PBE+D3(BJ) run on In3AlGa2S3Se3 in Cm, ultrathin sheet, 1-layer finished: cleavage energy = 0.32 J/m²